First-principles data

With LDA, we obtain for Mg2NCl (R-3m, rhombohedral) ([11-20], [1-100] shear strain component = +3%) a strain energy per atom of 3.512 meV atom⁻¹ and a shear stress τ of 2.751 GPa.

Calculations on FePt2Ni (P4/mmm, tetragonal) (under uniaxial strain of -1.2% in the [001] direction) with MACE-MPA-0 (machine-learned potential) yield a strain energy per atom of 0.699 meV atom⁻¹ and a uniaxial stress (tension positive) of -1.290 GPa.

Calculations on WSeS (P-6m2, hexagonal) (under uniaxial strain of -0.75% in the [11-20] direction) with SevenNet-0+D3(BJ) (machine-learned potential) yield a strain energy per atom of 0.363 meV atom⁻¹ and a uniaxial stress (tension positive) of -0.832 GPa.

With PET-MAD-S 1.6 (machine-learned potential), we obtain for HfN (P6_3/mmc, hexagonal) (+3% biaxial strain parallel to (0001)) a strain energy per atom of 29.26 meV atom⁻¹ and a mean in-plane normal stress in the tension-positive convention of 13.06 GPa.